DFT results

Compound & System & Theory & Remark & Result \\
\hline
cluster of 3 Ni atoms on the bare monoclinic HfO$_{2}$($\bar{1}$11) surface & lowest-energy 3D or upright configuration & r2SCAN+rVV10 & the heaped form may be barely stable, or a saddle & minimum intra-cluster Ni-Ni bond length 2.20 angstrom; closest contact with a surface O atom 1.94 angstrom; Σq_Bader over the cluster atoms 0.20 e; Hirshfeld net spin population N↑ − N↓ of the cluster 2.1 μB; E$_{adh}$ (vs. isolated cluster at its as-adsorbed geometry, positive if bound) 4.29 eV \\
nickel cluster containing 4 atoms, supported on molybdenum(110) & lowest-energy 2D structure, lying flat & r2SCAN+rVV10 & - & minimum intra-cluster Ni-Ni bond length 2.53 angstrom; closest contact with a surface Mo atom 2.36 angstrom; Σq_Bader over the cluster atoms -1.52 e; Hirshfeld net spin population N↑ − N↓ of the cluster 0.0 μB; E$_{adh}$ (vs. isolated cluster at its as-adsorbed geometry, positive if bound) 14.06 eV \\